First-principles data

zinc-blende BP [F-43m], Sb replacing P by DD-RSH-CAM -> distance from the Sb atom to its nearest neighbour, B (charge 0) 2.13 Å, displacement of the Sb atom from the lattice site (charge 0) 0.01 Å